Computed values

## ferroelectric orthorhombic hafnium(IV) oxide, complex formed by Sc incorporated on the Hf sublattice and an O vacancy, energetically preferred configuration in each charge state
r2SCAN meta-GGA results
remark: its two charges lie on unlike sites or axes; not checked against measurements
(0/-) thermodynamic transition level above the valence band edge: 3.55 eV
d(ET − EV)/dp, 0/-1 level: -6 meV/GPa
∂(E_CBM − ε(0/-1))/∂P: 17 meV/GPa

## HfSiO4 in I41/amd, Ni on Hf's site, net spin 2 μB at charge 0 and 3 μB at charge -1
r2SCAN meta-GGA results
remark: one charge would lose its carrier to a band; this method missed its lab check
(0/-) thermodynamic transition level above the valence band edge: -0.44 eV
(0/-) thermodynamic transition level below the conduction band edge: 6.43 eV

## an extra Ir atom in amorphous InGaZnO4, mean over cells' lowest sites
DD-PBE0 on r2SCAN geometries results
remark: not checked against measurements; a learned potential made the glass; charge or spin leaves the guest in some cells; an electronic state is unsure; a charge between them is left out, as it didn't stay on the guest
(3+/-) thermodynamic transition level above the valence band edge: 2.92 eV

## galena (PbS) in Fm-3m, Er on Pb's site
r2SCAN+rVV10 with HSE06 band edges + a hydrogenic model with r2SCAN's band mass results
remark: spin-orbit coupling matters here, and is left out; this method missed its lab check; 4f levels left out
(+/0) thermodynamic transition level above the valence band edge: 0.80 eV
(+/0) thermodynamic transition level below the conduction band edge: 0.00 eV

## wurtzite aluminium nitride, Al on the N site, spin magnetic moments of 2 and 1 μB in charge states 0 and -1, respectively
r2SCAN meta-GGA results
remark: this method missed its lab check
(0/-) thermodynamic transition level above the valence band edge: 3.49 eV
(0/-) thermodynamic transition level below the conduction band edge: 1.42 eV

## sapphire (aluminum(III) oxide), complex formed by Y incorporated on the Al sublattice and an O vacancy, total magnetic moment 0 μB for q = +2 and 1 μB for q = +1, metastable configuration at q = +2
DD-r2SCAN results
(2+/+) thermodynamic transition level above the valence band edge: 4.29 eV
(2+/+) thermodynamic transition level below the conduction band edge: 5.85 eV

## cristobalite-like germanium(IV) selenide in I-42d, Li incorporated on the Ge sublattice
DD-RSH-CAM results
remark: a charge may not be stable
(+/0) thermodynamic transition level above the valence band edge: 0.95 eV
(+/0) thermodynamic transition level below the conduction band edge: 1.91 eV
(0/-) thermodynamic transition level above the valence band edge: 1.03 eV
(0/-) thermodynamic transition level below the conduction band edge: 1.82 eV

## cubic yttrium sesquioxide in Ia-3, Mn interstitial
r2SCAN with HSE06 band edges results
remark: a lower state may be missing; less sure for a partly filled d or f shell; a charge may not be stable; the carriers may be the host's own; the host's gap may be too narrow
(-/2-) thermodynamic transition level above the valence band edge: 5.65 eV
(-/2-) thermodynamic transition level below the conduction band edge: 0.00 eV